Computed values

| compound | symmetry | theory | real part of the dielectric function at 633 nm | imaginary part of the relative permittivity at 633 nm |
|---|---|---|---|---|
| monoclinic Ba₂Ag₂Ga₃ intermetallic | C2/m, monoclinic | r²SCAN | -4.1 | 17 |